| Compound | Case | Functional | Remark | V_O filling energy per ½N$_2$ (charge 0 vacant, -1 occupied, ε$_F$ at the CBM, negative if energy is released) [eV] | V_O filling energy per ½N$_2$ (charge +2 vacant, -1 occupied, ε$_F$ at the CBM, negative if energy is released) [eV] |
|---|---|---|---|---|---|
| one N atom replacing one O atom in a-InGaZnO$_4$ at a reduced density of 5.24 g/cm³ | mean across sites | DD-PBE0 | a learned potential made the glass; not checked against measurements, and a related check on crystals missed | -0.34 | -1.77 |